Within DFT (r2SCAN), Ge diffusion along the coincidence interface of Cu(111) with N-terminated TiN(111) (matched at 4:3 surface cells, rotated by 30°, TiN strained by -2.4% and -2.4%) (remark: this method missed its lab check; an idealized interface) is found to have a Ge–V pair migration energy along [-101] (Cu sites) of 1.15 eV and a Ge–V pair migration energy along [1-21] (Cu sites) of 1.15 eV.